| compound | system | method | unit-cell parameter a [Å] | c-axis lattice parameter [Å] | density [g/cm3] | average nearest-neighbor distance [Å] | shortest Li–neighbor distance in the first coordination shell [Å] | longest Li bond length in the first coordination shell [Å] | measured |
|---|---|---|---|---|---|---|---|---|---|
| tetragonal γ-lithium metaaluminate | biaxially strained by -1.6% in the (001) plane | PBEsol | 5.091 | 6.354 | 2.659 | 1.803 | 1.937 | 2.028 | unstrained LiAlO2 (γ, P41212): density 2.61 g/cm³ (theoretical (X-ray) density, from crystallographic data); unstrained LiAlO2 (γ-NaAlO2 type, P41212): a = 5.181, c = 6.309 Å |